Compound & Case & Theory & Remark & Result \\
\hline
CH$_2$C(CH)NH$_2$* dissociation to CH$_2$C(C)NH$_2$* and H* on the Mo/N termination of β-Mo$_2$N(001) & - & r2SCAN+rVV10//rev-vdW-DF2 & not checked against measurements; the program warned about an electronic state & ΔE$_r$ (each adsorbed species calculated separately) -0.03 eV \\
H-Si(100) surface (2×1, 1 H on each dimer atom) & etch step (*Si)2(*SiH)SiH + H(g) → (*Si)2SiH2 + *SiH• (H• breaking the Si-Si dimer bond; biaxially strained by -2%), 1.14 nm² cell & r2SCAN+rVV10 & not checked against measurements & reaction energy ΔE$_r$ (product relative to isolated reactants) -1.27 eV \\
loss of the CH$_3$C(O)CHC(CH$_2$)O ligand from Ru(CH$_3$C(O)CHC(CH$_2$)O)* to the Ru(10-11) surface, leaving Ru* & - & rev-vdW-DF2 & this method puts whole depositions too far uphill & ΔE$_r$ (each adsorbed species calculated separately) -0.29 eV \\
amorphous TiO$_2$ with 4.1 OH/nm² & reaction [C4H10O3P]H* + Hf(NMe2)4 → [C4H10O3P]Hf(NMe2)3* + HNMe2 (Hf(NMe2)4 = tetrakis(dimethylamido)hafnium) at a full inhibitor layer of butylphosphonic acid (bound by BuPO3H2 + OH* → PC4H10O3* + H2O; 3.4 per nm²), 1.46 nm² cell & r2SCAN+rVV10 & not checked against measurements; one patch of a glass that a learned potential made & final-state energy with products adsorbed, relative to reactants at infinite separation -2.05 eV \\
RuCl4* + AlH3* → AlH3Cl* + RuCl3* on RuAl(100) (Al termination) & - & r2SCAN+rVV10//rev-vdW-DF2 & this method puts whole depositions too far uphill; a bond is so stretched that an adsorbate may be little more than its pieces & ΔE$_r$ (each adsorbed species calculated separately) -0.51 eV \\
splitting of surface-bound SiH$_3$OC(CH$_3$)(CHC(CH$_3$)(O)) into acac* and SiH$_3$* on the Ni/Si-terminated (111) facet of NiSi & acac: acetylacetonate & rev-vdW-DF2 & not checked against measurements; a lower, chelated state may have been missed & ΔE$_r$ (each adsorbed species calculated separately) -0.83 eV \\
porous OSG (SiCOH) with CH3/Si = 2/3 (Si$_{27}$C$_{18}$O$_{45}$H$_{54}$ cell) & reaction Si-O + H2 → Si-H + H-O of one molecule with one Si-O bond, at one 1.64 Å bond picked for a low transition state and for a low product, with the attacked Si bonded to 3 O and 1 C, and the leaving O to 2 Si at an angle of 128° to the bond & r2SCAN on r2SCAN+rVV10 geometries & the same calculation in r2SCAN+rVV10 missed its lab check on reaction energies; the glass is a bond-switching model & energy of the product minus that of the free molecule plus the empty glass 0.94 eV \\
reaction Al(CH$_3$)$_2$Cl* + CuI* → Al(CH$_3$)$_2$ClI* + Cu* on the Al-terminated θ-CuAl$_2$(001) surface & - & optB88-vdW//rev-vdW-DF2 & this method puts whole depositions too far uphill; the surface itself rearranges & ΔE$_r$ (each adsorbed species calculated separately) 0.26 eV \\
loss of one H atom from adsorbed CHCHC(CHC)CHCH to the Ni(111) surface, leaving CHCHC(CHC)CHC* and H* & - & r2SCAN+rVV10//rev-vdW-DF2 & not checked against measurements & ΔE$_r$ (each adsorbed species calculated separately) 0.05 eV \\
loss of one H atom from adsorbed CH$_3$CH$_2$CH to the Mo(110) surface, leaving CH$_3$CH$_2$C* and H* & - & RPBE//rev-vdW-DF2 & not checked against measurements & ΔE$_r$ (each adsorbed species calculated separately) -0.81 eV \\
clean Si(001)-2×1 with +3.0% in-plane biaxial strain & reaction 2 As (top layer) → As2(g) + a dimer vacancy (desorption of a group V dimer) at the two atoms of one dimer (bare As and bare As), 2.51 nm² cell & HSE06-D3(BJ)//r2SCAN+rVV10 & not checked against measurements & reaction energy ΔE$_r$ to the isolated products 5.66 eV \\
reaction Rh(acac)(cod)* → Rh(cod)* + acac* on Rh(211) & acac: acetylacetonate, cod: 1,5-cyclooctadiene & rev-vdW-DF2 & this method puts whole depositions too far uphill & ΔE$_r$ (each adsorbed species calculated separately) -1.33 eV \\
H-capped germanium (100)-(2×1) surface, one H on each atom of the dimers & reaction Ge-H* + SiMe3(NMe2) → Ge-SiMe3* + HNMe2 (SiMe3(NMe2) = (dimethylamino)trimethylsilane), 1.28 nm² cell & rev-vdW-DF2//r2SCAN+rVV10 & not checked against measurements & final-state energy with products adsorbed, relative to reactants at infinite separation -0.42 eV; energy of the separated products relative to the separated reactants -0.13 eV; energy cost of desorbing the volatile by-product 0.29 eV \\
otherwise hydrogen-terminated 4H-SiC(000-1) surface with steps one bilayer high & reaction CH3* + H* → CH4(g) (recombinative desorption) at an atom of a step's edge and the lower terrace's nearest (Si-CH3 and C-H), 2.62 nm² cell & r2SCAN+rVV10 & not checked against measurements; a state with two lone dangling bonds may have a lower, spin-polarized form & reaction energy ΔE$_r$ to the isolated products 3.20 eV; surface reaction energy excluding product desorption 3.09 eV; energy needed to release the adsorbed product into the gas phase 0.11 eV \\
NbBr$_3$* → NbBr$_2$* + Br* on the Si-terminated NbSi$_2$(10-12) surface & - & r2SCAN+rVV10//rev-vdW-DF2 & this method puts whole depositions too far uphill; the surface itself rearranges & ΔE$_r$ (each adsorbed species calculated separately) -0.04 eV \\
reaction Ti(N(CH3)2)2* → Ti(CH3NCH2)(N(CH3)2)* + H* on Al-terminated γ-TiAl(110) & - & optB88-vdW//rev-vdW-DF2 & this method puts whole depositions too far uphill & ΔE$_r$ (each adsorbed species calculated separately) -0.26 eV \\
surface reaction CH$_3$C* → CH$_2$C* + H* on the Si-terminated IrSi(011) surface (axes b < a < c) & - & optB88-vdW//rev-vdW-DF2 & not checked against measurements & ΔE$_r$ (each adsorbed species calculated separately) 0.09 eV \\
amorphous SiO2 with 4.1 OH per nm² & reaction O-H* + HfCp(NMe2)3 → O-Hf(C5H5)(NMe2)2* + HNMe2 (HfCp(NMe2)3 = (cyclopentadienyl)tris(dimethylamido)hafnium) at a full inhibitor layer of (dimethylamino)trimethylsilane (bound by SiMe3(NMe2) + H* → SiC3H9* + C2H7N; 2.8 per nm²), 1.45 nm² cell & optB88-vdW//r2SCAN+rVV10 & not checked against measurements; one patch of a glass that a learned potential made; the slab has a lower form & energy of the separated products relative to the separated reactants 0.47 eV \\
the reaction CH2CHC* → CHCHC* + H* on N/Ti-terminated TiN(100) & - & r2SCAN+rVV10//rev-vdW-DF2 & not checked against measurements & ΔE$_r$ (each adsorbed species calculated separately) 0.91 eV \\
the reaction SiClI* → SiCl* + I* on Ni-terminated δ-Ni2Si(100) (axes b < a < c) & - & optB88-vdW//rev-vdW-DF2 & not checked against measurements; an adsorbate has partly split & ΔE$_r$ (each adsorbed species calculated separately) -0.27 eV \\
bond scission in SiCl$_2$I* yielding SiClI* + Cl* on Si-terminated TiSi(210) (axes chosen so that b < c < a) & - & optB88-vdW//rev-vdW-DF2 & not checked against measurements & ΔE$_r$ (each adsorbed species calculated separately) -0.18 eV \\
amorphous MoO3 with 4.1 OH per nm² (a model of molybdenum's native oxide) & reaction O-[C3H9Si]* + HfCl4 → O-HfCl3* + [C3H9Si]Cl at a full inhibitor layer of (dimethylamino)trimethylsilane (bound by SiMe3(NMe2) + H* → SiC3H9* + C2H7N; 2.7 per nm²), 1.46 nm² cell & ωB97M-V//r2SCAN+rVV10 & not checked against measurements; one patch of a glass that a learned potential made & final-state energy with products adsorbed, relative to reactants at infinite separation 0.41 eV; energy of the separated products relative to the separated reactants 0.19 eV \\
bare amorphous HfO$_2$ surface & reaction BuSH → SBu* + H* (by S-H scission; BuSH = butanethiol), 1.19 nm² cell & r2SCAN+rVV10 & not checked against measurements; one patch of a glass that a learned potential made & energy change from isolated reactants to adsorbed products, surface annealed -2.28 eV \\
loss of one H atom from adsorbed N$_2$H$_4$ to the Cu(111) surface, leaving NH$_2$NH* and H* & - & r2SCAN+rVV10//rev-vdW-DF2 & not checked against measurements & ΔE$_r$ (each adsorbed species calculated separately) -0.19 eV \\